- ordered SnS$_{1.25}$Se$_{0.75}$ in #156: MACE-MPA-0+D3(BJ) (machine-learned potential) bulk modulus 36 GPa
- β-AlCo: EAM (force field) bulk modulus 131 GPa [measured: bulk modulus 162 GPa (CsCl type)]
- C$_5$Si$_4$Ta in #160: GFN1-xTB (tight binding) bulk modulus 184 GPa
- AlCoGa in #216: SevenNet-l3i5 (machine-learned potential) bulk modulus 106 GPa
- ordered W$_{0.5}$Mo$_{0.5}$Ru$_3$ in #187: MACE-MPA-0 (machine-learned potential) bulk modulus 323 GPa
- O$_6$Pb$_2$SnTi in #25: MACE-MPA-0 (machine-learned potential) bulk modulus 73 GPa
- CsMo$_2$O$_8$Sc in #164: CHGNet 0.3.0 (machine-learned potential) bulk modulus 17 GPa
- GeSb$_2$SnTe$_5$ in #1, P1 site ordering, fraction of unlike pairs = 56%: SevenNet-l3i5 (machine-learned potential) bulk modulus 21 GPa